With PBEsol (partly with r2SCAN force constants) + T-matrix and Boltzmann transport, we obtain for the P_In defect in ZnInGaO4 (zinc indium gallium oxide) (R3m) (ordered structure, charge state +2, phonon-carrier scattering neglected, defect concentration 1×10²⁰ cm⁻³, directionally averaged) (remark: the same calculation in r2SCAN missed its lab check on dopants that give free carriers; the defect's scattering is probably a little low; the real, disordered material conducts heat much less well; probably a little high, from the phonon mesh) a relative decrease in lattice thermal conductivity κ_L at room temperature of 19 % and an extra thermal resistivity at room temperature of 9.8 m K/kW. Calculations on hydroxylated anatase TiO2(001), with 4.7 terminal OH per nm², after adsorbing 4.7 HF per nm² (1.28 nm² cell) with r2SCAN+rVV10 (remark: a rebuilt layer, which a real surface needn't reach) yield a highest occupied state of the slab relative to the vacuum level of -7.46 eV and a LUMO energy of the slab with respect to the vacuum level of -4.76 eV. With PBE0-D3(BJ)//ωB97X-D3(BJ), we obtain for the EI fragmentation LiI + e⁻ → I⁺ + Li + 2e⁻ in the gas phase (remark: not checked against measurements) a thermochemical threshold at 0 K of 13.76 eV. With scalar-relativistic CCSD(T), we obtain for the isolated neutral Cl–Br diatomic system (state: lowest found, energy reference: free atoms) (remark: not checked against measurements) an E_int at R = 0.9 Å of 170.5 eV, an E_int at R = 1 Å of 112.7 eV, an E_int at R = 1.1 Å of 72.99 eV, an E_int at R = 1.2 Å of 46.14 eV, an E_int at R = 1.3 Å of 28.38 eV and an E_int at R = 1.4 Å of 16.78 eV. With PBEsol, we obtain for the P21/c monoclinic phase of Hf0.5Zr0.5O2 with Mg dopants at 3.12% of cation sites and charge-neutralizing O vacancies at 1.56% of sites (epitaxially strained to the (001) plane of the polar phase at +1% biaxial strain, in its own lowest-energy orientation, single Zr16Hf15MgO63 SQS) (remark: not checked against measurements) an average low-frequency dielectric constant at constant strain of 19.9, a static ε_zz at fixed strain, z along the film normal, the long axis along z and the twofold axis normal to z of 16.5, a one third of the trace of the optical dielectric tensor of 5.08, a lowest principal low-frequency permittivity at constant strain, electronic plus ionic of 16.2, an intermediate principal static dielectric constant at constant strain of 21.5 and a highest principal static relative permittivity at constant strain of 21.8. Calculations on the reaction BH2* + H* → BH* + H2(g) (elimination from an adsorbed fragment; the group's H leaves with the other site's H) at two neighbouring rebonded atoms at a step's foot (Si-BH2 and Si-H) on otherwise H-passivated Si(001)-2×1 surface with rebonded SB steps (4.73 nm² supercell) with RPBE//r2SCAN+rVV10 (remark: not checked against measurements; the initial surface has a lower form; the surface rearranged as it relaxed) yield an energy of reaction to the separated products, best of the sites examined of 0.70 eV. With rev-vdW-DF2, we obtain for CH3C(CH2)NCCH3 adspecies on the Al termination of CuAl2(001) (theta phase) (remark: this method missed its lab check) a formation energy referenced to gas-phase CH4, NH3 and H2 of 3.96 eV. Calculations on the O_i defect in beta-Ga2O3 (charge -1, spin 1/2, about Ci symmetry, nucleus: O with 2 Ga at 2.00 Å and 2 O at 2.13 Å, part of the defect and with the most spin) with r2SCAN on HSE06 geometries (remark: this charge is never the stable one; in a test radical the isotropic part was over 25% off the all-electron value) yield a Fermi contact hyperfine coupling a_iso of ¹⁷O of -87.8 MHz and an anisotropic ¹⁷O hyperfine coupling constant b (A∥ = a + 2b) of -111 MHz. Calculations on the gas-phase reaction Zn(N(CH3)2)(C2H5) → ZnH(N(CH3)2) + C2H4 with ωB97M-V//PBE0-D3(BJ) (remark: this method missed its lab check on main-group barriers) yield an enthalpy barrier at 298 K for one step of 199.9 kJ mol⁻¹. Calculations on atomic chlorine adsorbed on Al-terminated Al3Ti(110) with rev-vdW-DF2 (remark: this method missed its lab check on binding energies) yield an adsorption free energy in the harmonic approximation at 200 °C and 10 Pa of -2.73 eV, an adsorption free energy in the harmonic approximation at 300 °C and 10 Pa of -2.53 eV and an adsorption free energy in the harmonic approximation at 400 °C and 10 Pa of -2.33 eV. Calculations on the initial uptake of bis(ethylcyclopentadienyl)ruthenium after the inhibitor acetic acid (100 Pa; a layer with a one-molecule gap in each cell wherever it stays, which leaves SiOCH with none) on bare W(110) versus methylated amorphous SiO2 (SiOCH model) with 2.8 Si-CH3 per nm² and 1.4 OH per nm² (precursor gas at 10 Pa) with transition-state theory on optB88-vdW//r2SCAN+rVV10 (no better than guessing on published processes) (remark: r2SCAN+rVV10 missed its lab check on sticking probabilities; first steps on ideal surfaces, not a film's selectivity; one patch of a glass that a learned potential made; the limits are for a further step that takes 1 s or no time; the slab may have a lower form; this approach missed its lab check on selectivity; uptake on SiOCH may be too high; uptake on W(110) is rough) yield a lower limit of log10 of the uptake-rate ratio W(110)/SiOCH at 150 °C of -4.7 and an upper limit of log10 of the uptake rate on W(110) over that on SiOCH at 150 °C of -1.0. Calculations on H_i defect in amorphous In-Ga-Zn oxide, cation ratio In:Ga:Zn = 3:2:1 (structure 8, 174 atoms per cell, E_F = E_C, μ = ½E(H2)) with HSE06 (remark: a learned potential made the glass; not checked against measurements) yield a minimum formation energy among the sites for charge +1 of -0.97 eV and a most-stable-site formation energy (charge -1, only hydridic H counted at -1) of 0.44 eV. Calculations on the reaction [Co(SO4)(H2O)5](aq) ⇌ [Co(SO4)(OH)(H2O)4]⁻(aq) + H⁺(aq) (ligand, in any protonation state: sulfate) with PBE0-D3(BJ)/SMD//B3LYP-D4 with 12 explicit outer waters (remark: the same calculation in ωB97M-V/SMD missed its lab check; the method's mean absolute error on like measurements is 2.2 log units) yield an ionisation constant pKa at 25 °C of 7.8. With r2SCAN, we obtain for an O atom (bonded to 1 In and 2 Ga; 2.69 Å from the defect) at interstitial H (charge -1; as a hydroxyl; nearest metals Ga at 2.4 Å, In at 2.5 Å, Ga at 2.6 Å, In at 2.6 Å and In at 2.7 Å) in amorphous In-Ga oxide (In:Ga = 2:1) (remark: such values missed their lab check; a learned potential made the glass; metals trap two of the electrons, and in HSE06 such forms are almost never as stable as charge +1) a ¹⁷O quadrupole coupling C_Q (eQV_zz/h) of 4.75 MHz and a quadrupolar asymmetry of 0.37. With transition-state theory on rev-vdW-DF2//r2SCAN+rVV10, we obtain for tetrakis(dimethylamido)hafnium adsorbed on a full inhibitor layer of acetic acid (bound by AcOH + OH* → C2H3O2* + H2O; 3.4 per nm²), less one molecule per cell, on amorphous SiO2 with 4.1 OH per nm² (1.45 nm² cell, gas at 10 Pa) (remark: not checked against measurements; one patch of a glass that a learned potential made; the slab has a lower form; with estimated vibrations) a log10(θ) at adsorption-desorption equilibrium for the intact molecule, 250 °C, reactions ignored of -11.8. Calculations on the isolated neutral Ge–Sb diatomic system (head-on impact, CM-frame energies, lowest electronic state obtained) with scalar-relativistic PBE0 (remark: not checked against measurements) yield a r_min(E = 1 eV) of 1.871 Å, a r_min(E = 3 eV) of 1.789 Å, a r_min(E = 10 eV) of 1.620 Å, a r_min(E = 30 eV) of 1.398 Å, a r_min(E = 100 eV) of 1.126 Å and a r_min(E = 300 eV) of 0.895 Å.